Calculations on tetragonal PdZr2SnTe2 (#115) with r2SCAN, with faces that a learned potential relaxed and DFT didn't yield a nanoparticle formation energy ΔE_f at a size of 5 nm, using slab models relaxed only with a machine-learned interatomic potential of -0.614 eV per atom. Calculations on La2Os2I (P-6m2) (face: (0 0 1)) with r2SCAN, with faces that a learned potential relaxed and DFT didn't yield a nanoparticle formation energy ΔE_f at a size of 5 nm, using slab models relaxed only with a machine-learned interatomic potential of -0.473 eV per atom. With r2SCAN, with faces that a learned potential relaxed and DFT didn't, we obtain for SrPdF4 (I4/mcm) a nanoparticle formation energy ΔE_f at a size of 5 nm, using slab models relaxed only with a machine-learned interatomic potential of -2.764 eV per atom. Calculations on A-lanthanum oxide (face: (0 0 1)) with r2SCAN, with faces that a learned potential relaxed and DFT didn't yield a nanoparticle formation energy ΔE_f at a size of 5 nm, using slab models relaxed only with a machine-learned interatomic potential of -3.543 eV per atom. With r2SCAN, with faces that a learned potential relaxed and DFT didn't, we obtain for Zr2TlN (P63/mmc) a nanoparticle formation energy ΔE_f at a size of 5 nm, using slab models relaxed only with a machine-learned interatomic potential of -0.852 eV per atom. With r2SCAN, with faces that a learned potential relaxed and DFT didn't, we obtain for trigonal Y5I (#164) (face: (0 0 1)) a nanoparticle formation energy ΔE_f at a size of 5 nm, using slab models relaxed only with a machine-learned interatomic potential of -0.065 eV per atom. With r2SCAN, with faces that a learned potential relaxed and DFT didn't, we obtain for trigonal SrGaGeH (#156) (face: (0 0 1)) a nanoparticle formation energy ΔE_f at a size of 5 nm, using slab models relaxed only with a machine-learned interatomic potential of -0.443 eV per atom. Calculations on trigonal YCu2TlP2 (#164) (face: (0 0 1)) with BEEF-vdW, with faces that a learned potential relaxed and DFT didn't yield a nanoparticle formation energy ΔE_f at a size of 5 nm, using slab models relaxed only with a machine-learned interatomic potential of -0.452 eV per atom. Calculations on hexagonal LaGa2 (#191) with r2SCAN, with faces that a learned potential relaxed and DFT didn't yield a nanoparticle formation energy ΔE_f at a size of 5 nm, using slab models relaxed only with a machine-learned interatomic potential of -0.586 eV per atom. Calculations on Al3BC3 (P63/mmc) with r2SCAN, with faces that a learned potential relaxed and DFT didn't yield a nanoparticle formation energy ΔE_f at a size of 5 nm, using slab models relaxed only with a machine-learned interatomic potential of -0.013 eV per atom. With r2SCAN, with faces that a learned potential relaxed and DFT didn't, we obtain for trigonal LiY3Br2 (#164) (face: (0 0 1)) a nanoparticle formation energy ΔE_f at a size of 5 nm, using slab models relaxed only with a machine-learned interatomic potential of -0.854 eV per atom. Calculations on tetragonal Zr2As3Se (#129) with r2SCAN, with faces that a learned potential relaxed and DFT didn't yield a nanoparticle formation energy ΔE_f at a size of 5 nm, using slab models relaxed only with a machine-learned interatomic potential of -0.922 eV per atom. With r2SCAN+rVV10, with faces that a learned potential relaxed and DFT didn't, we obtain for tetragonal SrScSb (#139) a nanoparticle formation energy ΔE_f at a size of 5 nm, using slab models relaxed only with a machine-learned interatomic potential of -0.812 eV per atom. With r2SCAN, with faces that a learned potential relaxed and DFT didn't, we obtain for trigonal CsZrNi2P2 (#164) (face: (0 0 1)) a nanoparticle formation energy ΔE_f at a size of 5 nm, using slab models relaxed only with a machine-learned interatomic potential of -0.682 eV per atom. Calculations on kyawthuite (bismuth antimonate) with r2SCAN, with faces that a learned potential relaxed and DFT didn't yield a nanoparticle formation energy ΔE_f at a size of 5 nm, using slab models relaxed only with a machine-learned interatomic potential of -1.401 eV per atom. Calculations on MgF2 (Pnma) with r2SCAN, with faces that a learned potential relaxed and DFT didn't yield a nanoparticle formation energy ΔE_f at a size of 5 nm, using slab models relaxed only with a machine-learned interatomic potential of -3.711 eV per atom. With r2SCAN, with faces that a learned potential relaxed and DFT didn't, we obtain for tetragonal zirconium silicon selenide (#129) (face: (0 0 1)) a nanoparticle formation energy ΔE_f at a size of 5 nm, using slab models relaxed only with a machine-learned interatomic potential of -1.032 eV per atom. Calculations on orthorhombic ScHfSb (#63) with r2SCAN+rVV10, with faces that a learned potential relaxed and DFT didn't yield a nanoparticle formation energy ΔE_f at a size of 5 nm, using slab models relaxed only with a machine-learned interatomic potential of -0.548 eV per atom.